pyrochlore-type Zr2La2O7 / DFT-LDA / electron band mass 0.87 m_0